Simulation summary

Calculations on the product complex of the gas-phase protolysis ScCp2Cl + HBr → ScCp2Br + HCl (singlet) with ωB97X-D3(BJ) yield a r(Sc–Cl) of the scissile bond of 2.80 Å, a Mayer bond order of the Sc–Cl bond broken in the reaction of 0.40, a r(H–Br) of the scissile bond of 2.13 Å, a Mayer bond order of the H–Br bond broken in the reaction of 0.15, a r(Sc–Br) for the bond made in the reaction of 2.63 Å and a Mayer bond order of the Sc–Br bond formed in the reaction of 0.77.